* tetragonal Ba₄Hf₂ZrTiO₁₂ (I4mm), -0.5% [100] uniaxial strain: PBE strain energy per atom 0.316 meV atom⁻¹, stress along the uniaxial loading direction (positive for tension) -1.274 GPa